formula	symmetry	case	theory	remark	result
reaction Al(EtCp)Cl* → Al(EtCp)* + Cl* on Al-terminated Ni2Al3(10-11)	-	-	optB88-vdW//rev-vdW-DF2	this method puts whole depositions too far uphill	reaction energy at infinite separation of the adsorbed species -0.20 eV
HfSi2	Cmcm	free-standing 1.82 nm thick (001) film, 10 atomic layers, 300 K, current along [1-10]	RPBE on rescaled r2SCAN geometries	not checked against measurements	ballistic conductance per unit width G/W 4.36 G₀/nm; Sharvin conductance per unit area 0.184 ×10¹⁵ S/m²; ballistic conductance per unit area relative to bulk 0.734; relative conductivity σ/σ<sub>bulk</sub> (constant-τ approximation, same τ for both) 0.522
rutile TiO<sub>2</sub>	P4<sub>2</sub>/mnm	substitutional Rh impurity at the Ti site (Rh<sub>Ti</sub>), charge 0, spin 1/2, about C2h symmetry, nucleus: O with 3 Ti at 1.94 to 1.98 Å, 4.08 Å from the atom with the most spin, mean of 4 alike, the lower in isotropic coupling's size of 2 such	PBEsol on HSE06 geometries	-	¹⁷O hyperfine coupling (A<sub>xx</sub> + A<sub>yy</sub> + A<sub>zz</sub>)/3 -0.39 MHz; axial component of the ¹⁷O hyperfine tensor, (A∥ − A<sub>iso</sub>)/2 -0.80 MHz; ¹⁷O NQCC 1.02 MHz; net unpaired spin inside the atomic Voronoi polyhedron 0.004 electrons
heterostructure of SiO<sub>2</sub> on 4H-SiC with (11-20) substrate orientation	-	O atom (bonded to 3 Si at 1.84 to 1.86 Å; 0.3 Å from the defect's centre; 2.5 Å into the 4H-SiC from the interface) at a C vacancy (charge +2; 2.2 Å into the 4H-SiC from the interface) in a stack	HSE06 ΔSCF	atoms' shifts narrowly missed their lab check; one small model of the interface; atoms move off their sites; includes this model's interface dipole	core-level shift (CLS) of O 1s from its mean binding energy inside the pristine (defect-free) amorphous SiO<sub>2</sub> 1.74 eV